Simulation summary

| Crystal | Space group | Method | m$_{e}$* [mₑ] |
|---|---|---|---|
| MgZnCdHgSe$_{4}$ | Pm, monoclinic | GGA-PBE | 0.07 |